crystal & space group & method & result \\
\hline
K3TaS4 & I-43m & HSE06 & heat of formation -1.4 eV per atom \\
U2Pt2Sn & P4/mbm, #127 & r²SCAN & heat of formation -0.8 eV per atom \\
NaCrV2O6 & C2/c, #15 & GGA-PBE & crystallographic density Dx 3.79 g/cm^3; formation energy with respect to competing phases 33 meV atom⁻¹; cohesive energy 5.67 eV per atom; electronic DOS g(EF) 0.21 per eV per atom \\
Gd2MoO5 & C2/m, #12 & GGA-PBE & magnetization M 0.0 μ_B/atom \\
AgMnO3 & R-3 & r²SCAN & heat of formation -1.2 eV per atom \\
Cs2Zn3N2S & C2, #5 & r²SCAN & theoretical smallest direct gap 1.29 eV \\
CaCu2O4 & I41/a & GGA-PBEsol & crystallographic density Dx 5.06 g/cm^3 \\
RbCdIn2P3 & P3m1, #156 & r²SCAN & magnetization M 0.0 μ_B/atom \\
ScRu3B2 & P6/mmm, #191 & r²SCAN & crystallographic density Dx 8.15 g/cm^3; cohesive energy 6.35 eV per atom; electronic DOS g(EF) 0.551 per eV per atom \\
TlCuHgTe2 & Pnma, #62 & r2SCAN+rVV10 & bulk elastic modulus 38 GPa \\
Li2SrAs2 & I4/mmm, #139 & GGA-PBE & crystallographic density Dx 4.02 g/cm^3; formation energy with respect to competing phases -9 meV atom⁻¹; cohesive energy 3.01 eV per atom; electronic DOS g(EF) 0.13 per eV per atom \\
Sr2FeSbO6 & Cmmm, #65 & r2SCAN+U & crystallographic density Dx 5.93 g/cm^3; formation energy with respect to competing phases 36 meV atom⁻¹ \\
NaAlO2 & P6_3/mmc, #194 & r²SCAN & theoretical smallest direct gap 5.74 eV \\
PbICl & Pnma, #62 & HSE06 & theoretical VBM–CBM gap 3.5 eV \\
Zr3Pb & Pm-3m, #221 & GGA-PBE & crystallographic density Dx 8.69 g/cm^3; formation energy with respect to competing phases 14 meV atom⁻¹; cohesive energy 5.54 eV per atom; electronic DOS g(EF) 1.27 per eV per atom \\
Ti2NbO3 & P4/mmm, #123 & r²SCAN & atomic volume 12 Å³/atom \\